DFT results

crystal & space group & method & remark & hole mass (harmonic mean over directions) [m_e] \\
\hline
W3MoSSe7 & P3m1 & r²SCAN+rVV10 & - & 0.950 \\
hexagonal Mg$_4$AsCl$_5$ & P$\bar{6}$2m, no. 189 & PBEsol & doubtful & 3.485 \\
AlGaHfMoO8 & Cm & vdW-DF-C09 & doubtful & 5.990 \\
MgNb2O6 & P42/mnm & PBEsol & - & 1.991 \\